Calculated properties

r2SCAN+rVV10 run on ZrHI3 [Ima2] finished: calculated least direct gap with spin-orbit coupling = 2.10 eV
DFT-r2SCAN run on Tl2HAsO4 [P1] finished: calculated least direct gap with spin-orbit coupling = 3.46 eV
DFT-r2SCAN run on K2Hf(BO3)2 [R-3m] finished: calculated least direct gap with spin-orbit coupling = 4.65 eV
DFT-r2SCAN run on BiHfSbO6 [P-31c] finished: calculated least direct gap with spin-orbit coupling = 2.41 eV
DFT-r2SCAN run on strontium tantalum gallium silicate [P321] finished: calculated least direct gap with spin-orbit coupling = 4.76 eV
r2SCAN+rVV10 run on La5AgTe8 [I-4] finished: calculated least direct gap with spin-orbit coupling = 1.08 eV
r2SCAN+rVV10 run on CsAuBr6 [P-1] finished: calculated least direct gap with spin-orbit coupling = 1.44 eV
DFT-r2SCAN run on ZrTiRh2Bi2 [Pm] finished: calculated least direct gap with spin-orbit coupling = 1.01 eV